Simulation summary

plasma-free ALD of iridium on (111)-oriented iridium using cyclopentadienyliridium dicarbonyl and then (CH$_3$)$_3$CNH$_2$, doses: 10 Pa for 2 s then 100 Pa for 10 s, with 5 s purges / a mean-field microkinetic model on RPBE//rev-vdW-DF2 (worse than guessing on published processes) (remark: this model missed its lab check; the precursor already loosens a ligand as it lands; the model has no sink for the precursor's carbon, so any that stays limits growth; no growth of Ir, with solid C favoured; that may be false, as this functional puts deposition too far uphill) / net Ir growth per cycle (200 °C) 0.00 atoms/nm² / net Ir growth per cycle (300 °C) 0.00 atoms/nm² / net Ir growth per cycle (400 °C) 0.00 atoms/nm²